Simulation summary

The (11-20) surface plane of ordered PbS0.5Se0.5 (space group R-3m) (8.6 Å film) was studied in DFT-PBEsol, where its electron affinity equals 3.39 eV.
Li_i^{×} in w-boron nitride (under +1.5% of biaxial strain in the (0001) plane, 36-atom cell, B-rich) was studied in MACE-MPA-0 (machine-learned potential), where its formation enthalpy equals 4.73 eV.
Within DFT (LDA), an ultrathin sheet of GeSb2Te4 (GST124) (space group R3m) (1 layer) (remark: doubtful) is found to have a VBM depth below vacuum of 5.29 eV.
The (11-20) surface plane of TiAl (titanium aluminide) (space group P-6m2) (7.1 Å film) was studied in DFT-PBEsol, where its E_surf equals 1.70 J/m2.
The (10-10) surface plane of PtFe (space group R-3m) (4.7 Å film) was studied in DFT-PBE, where its E_surf equals 1.80 J/m2.
Within DFT-PBEsol, beta-tin nitride is found to have a cell length a of 8.831 Å, a cell parameter along the c axis of 3.434 Å, a ρ of 5.902 g/cm3, a mean nearest-neighbour distance of 2.029 Å and a minimum interatomic distance of 2.024 Å. Experiment gives Sn3N4 (γ, spinel, Fd-3m) a density of 7.42 g/cm³.
The (010) surface of TaNbO5 (space group P21/m) (9.6 Å film) was studied in DFT-PBE, where its E_surf equals 0.71 J/m2.
An ultrathin sheet of SnO (tin monoxide) (space group Pmn2_1) (1 layer) was studied in DFT (LDA), where its VBM depth below vacuum equals 5.67 eV. In experiments on SnO (P4/nmm), the ionisation energy is 4.65 eV (film, p-type, measured in air, photoelectron spectroscopy in air).
Ba3HfTi2O9 (space group P-3m1) was studied in SevenNet-l3i5 (machine-learned potential), where its Hill shear modulus equals 96.04 GPa, its Young's modulus (Voigt–Reuss–Hill average) equals 239.8 GPa, its elastic stiffness constant C11 equals 290.1 GPa, its elastic stiffness constant C12 equals 96.17 GPa, its elastic stiffness constant C13 equals 91.17 GPa and its elastic stiffness constant C33 equals 292.5 GPa.
Within MACE-MPA-0 (machine-learned potential), EuGaAl2As (space group P3m1) is found to have a volume per atom of 22.9 Å3/atom.
A sheet of delta-GaSe (space group P63mc) (3 layers) was studied in HSE06@PBE, where its electron affinity equals 3.70 eV. In experiments on GaSe (phase not stated), the electron affinity is 3.35 eV.
Rb_i^{×} in rock-salt rubidium chloride (32-atom cell) was studied in DFT-PBEsol (remark: doubtful: the moment doesn't fit the electron count, so bands are partly filled on this k-mesh), where its calculated max. energy gap near EF equals 4.750 eV and its calculated occupied-unoccupied gap equals 0.000 eV. Experimentally, undoped RbCl (Fm-3m) has a band gap of 8.3 eV.
The (001) surface of GeO2 (space group P43212) (5.5 Å film) was studied in SevenNet-l3i5 (machine-learned potential), where its E_surf equals 1.39 J/m2.
Within SevenNet-l3i5 (machine-learned potential), GaAlO3 (space group R3c) is found to have a volume per atom of 9.4 Å3/atom.
Within DFT-PBEsol, GaBP2 (space group P3m1) is found to have a Debye temperature derived from elastic moduli of 610.7 K.
HfZr2SnSe8 (space group C2/m) was studied in PBE+D3(BJ), where its electronic DOS in a window of about ±0.4 eV centered on the Fermi energy equals 0.171 states/eV per atom.
The (100) surface plane of VNbSe4 (space group Cmmm) (17.3 Å film) was studied in DFT-PBEsol, where its electron work function equals 5.01 eV.
Bi2Sb2S3Te3 (space group C2/m) was studied in HSE06@PBE, where its calculated electronic band gap equals 0.47 eV.
A neutral Pd vacancy in C15 Laves phase BaPd2 (space group Fd-3m) (24-atom cell) was studied in DFT-PBE, where its electronic DOS in a window of about ±0.4 eV centered on the Fermi energy equals 0.290 states/eV per atom.
The (001) surface plane of RuNiGe2 (space group P2_1) (9.5 Å film) was studied in DFT-PBEsol, where its electronic DOS in a window of about ±0.2 eV centered on the Fermi energy equals 0.593 states/eV per atom.
The (100) surface plane of ordered Hf0.5Ti0.5Si (space group Pmn2_1) (3.7 Å film) was studied in DFT-PBEsol, where its E_surf equals 2.19 J/m2.
A sheet of In6Te3SeS2 was studied in DFT-PBE, where its mean nearest-neighbour distance equals 2.694 Å, its out-of-plane distance between the outermost atoms equals 5.887 Å, its cell length a equals 4.187 Å, its b equals 21.62 Å, its mean interatomic distance between selenium and its 3 nearest neighbouring atoms equals 2.681 Å and its mean interatomic distance between tellurium and its 3 nearest neighbouring atoms equals 2.859 Å.
Within DFT (LDA), the (100) surface plane of Si2CN4 (space group Aea2) (11.0 Å film) is found to have a calculated electronic band gap of 3.57 eV.
Within PET-OMat-S (machine-learned potential), the (11-20) surface of BaCa2S3 (space group P-3m1) (8.3 Å film) is found to have an E_surf of 0.68 J/m2.
Within PET-OMat-S (machine-learned potential), the (111) surface plane of L12 La3In (5.9 Å film) is found to have an E_surf of 0.62 J/m2.
V_Zn^{×} in ordered Mg0.5Zn0.5O (space group P4/mmm) (32-atom cell, from the pure elements) was studied in DFT-PBEsol (remark: doubtful), where its formation enthalpy equals 3.74 eV.
The (110) surface plane of GaAs (gallium arsenide) (6.0 Å film) was studied in HSE03, where its VBM depth below vacuum equals 5.28 eV. Experimentally, the (110) surface of GaAs (F-43m) has an ionisation energy of 5.49 eV ((110) face, photothreshold).
Within PBE+rVV10L, SbNbS4 (space group P-6m2) is found to have an electronic DOS in a window of about ±0.4 eV centered on the Fermi energy of 0.557 states/eV per atom.
GeScSbSe2Te2 (space group F222) was studied in revPBE, where its calculated electronic band gap equals 0.00 eV.
Within DFT-PBEsol, the (11-20) surface plane of ilmenite-type cadmium metastannate (8.2 Å film) is found to have an electron affinity of 5.68 eV.
B1 yttrium nitride was studied in DFT (LDA) (remark: doubtful), where its vL (polycrystal) equals 7.657 km/s, its aggregate shear-wave velocity VS equals 4.655 km/s and its Debye temperature derived from elastic moduli equals 635.1 K.
Within HSE03, the (111) surface of antifluorite Li2S (space group Fm-3m) (9.9 Å film) is found to have a VBM depth below vacuum of 5.26 eV.